the reaction HfHCl2* → HfHCl* + Cl* on Hf/N-terminated HfN(100)
functional: optB88-vdW//rev-vdW-DF2
remark: the same calculation in rev-vdW-DF2 missed its lab check
forward activation barrier from the adsorbed reactant: 0.67 eV